First-principles data

Ga1 Ir1 Rh1 Zn1 (F4̄3m), -3% biaxial strain parallel to (110); HSE06; atomic volume 13.0 Å3/atom
Fe2PdPtNi4B4 (Amm2); MS1; magnetization M 0.42 Bohr magnetons per atom